β-Si3N4(0001) with 6.0 NH2 and 6.0 NH per nm², band of the rock of NH2 bonded to Si (mixed with the bend of CH bonded to two C and Ru; 2 modes per cell) at the reacting site after the step N-H* + RuCp2 → N-Ru(C5H5)* + CpH, 1.5 nm² cell; DFT-PBEsol (remark: not checked against measurements; the product may have lower forms); I_IR per cell (E ⊥ surface): 38 km/mol
Hf(NH3)Br* → Hf(NH2)Br* + H* on Hf/N-terminated HfN(100); harmonic transition-state theory on optB88-vdW//rev-vdW-DF2 (remark: the same calculation in rev-vdW-DF2 missed its lab check on barriers; the barrier may be too low, as DFT didn't follow the whole path); log10 k_f(200 °C) in s⁻¹: 10.3; log10 k_f(300 °C) in s⁻¹: 10.6; log10 k_f(400 °C) in s⁻¹: 10.8; log10 of the reverse rate constant in s⁻¹ at 300 °C, per site at unit coverages: -6.3
gas-phase ligand exchange TaH3Cp2 + SiH2Cl2 → TaH2Cp2Cl + SiH3Cl; ωB97M-V//ωB97X-D3(BJ) (remark: not checked against measurements); H(products) − H(reactants) at 298 K: 9.5 kJ/mol; reaction Gibbs free energy (T = 100 °C, p = 1 bar): 9.6 kJ/mol; reaction Gibbs free energy (T = 200 °C, p = 1 bar): 9.8 kJ/mol; reaction Gibbs free energy (T = 300 °C, p = 1 bar): 10.1 kJ/mol; reaction Gibbs free energy (T = 400 °C, p = 1 bar): 10.3 kJ/mol
gas-phase dissociative electron attachment e⁻ + CrO2H(OiPr) → CrO2H + OiPr⁻; CCSD(T)//ωB97X-D3(BJ) (remark: not checked against measurements; some of this molecule's thresholds have a large triples correction); thermochemical threshold at 0 K: 2.38 eV